Simulation summary

Q: What does DFT (LDA) give for CrRh4 (I4/m) (remark: doubtful: it includes the strain energy of another functional's geometry)?
A: The formation enthalpy is -0.01 eV per atom.

Task: estimate the TASK result for AgLuTe2 (R-3m).
Answer: calculated direct gap E_g,dir 2.652 eV

Q: What does DFT-HSE06 give for PbGeSi4N8 (I-4)?
A: The calculated direct gap E_g,dir is 3.617 eV and the hole effective mass (harmonic mean over directions) is 1.438 m0.

Task: estimate the OFR2 result for Ta6Zr6PdPt3 (R3).
Answer: density of states N(E) averaged over approximately E_F ± 0.4 eV 0.712 states/eV per atom

Q: What does DFT-r2SCAN give for AuAgCl6 (P312)?
A: The mean atomic volume is 23.6 Å3/atom.

Q: What does r2SCAN+D3(BJ)-ATM give for Mg2Sn3O8 (C2/m)?
A: The calculated direct gap E_g,dir is 3.345 eV.

Task: estimate the DFT-HSE06 result for Mg3SnSi2O8 (C2/m) ((100) biaxial strain, ε = +1%).
Answer: calculated VBM–CBM gap 3.26 eV

Q: What does SCAN give for B2 ScAg?
A: The density of states N(E) averaged over approximately E_F ± 0.2 eV is 0.653 states/eV per atom and the mean carrier speed at the Fermi energy is 5.778 10⁵ m/s.